Crystal  Space group  System  Method  Remark  Result
TiSi  Pnma  antisite disorder, long-range order parameter 0.75, where 1 is ordered and 0 random, begun with parallel moments  DFT-PBEsol  the lattice partly rebuilt itself on relaxing; a cell changed shape, which a film might not allow; relaxed without spin  shortest distance from Si to the nearest Si 2.30 Å; shortest distance from Si to the nearest Ti 2.37 Å; shortest distance from Ti to the nearest Ti 2.46 Å
cubic zirconium nitride (ZrN)  Fm-3m, cubic  Si randomly substituted for Zr, 5.8 defects per 100 lattice sites, i.e. 12% of the Zr sublattice  DFT-PBEsol  -  shortest distance from Si to the nearest Si 2.77 Å; shortest distance from Si to the nearest Zr 2.85 Å; shortest distance from Si to the nearest N 1.77 Å; shortest distance from Zr to the nearest Zr 3.08 Å; shortest distance from Zr to the nearest N 2.16 Å; shortest distance from N to the nearest N 2.59 Å